ZrAgAl in P63/mmc, (11-20) surface plane, thickness t = 4.5 Å by HSE → electronic density of states near the Fermi level (within about 0.2 eV) 0.686 states/eV per atom
MgCdTe2 in R3m, (11-20) surface plane, thickness t = 9.2 Å by HSE12 (remark: doubtful: it includes the strain energy of another functional's geometry) → E_surf 0.29 J m-2